r2SCAN+rVV10 run on CdSb₂S₄ in #12 finished: calculated electronic band gap = 1.44 eV
HSE06 run on Ga₂InP₃ in #9 finished: calculated electronic band gap = 2.18 eV
HSE06 run on Zn₂MgS₃ in #43 finished: calculated electronic band gap = 3.76 eV
HSE06 run on magnesium orthovanadate (Mg₃V₂O₈) in #64 finished: calculated electronic band gap = 5.10 eV [expt.: optical gap 3.85 eV (fundamental absorption boundary, optical absorption)]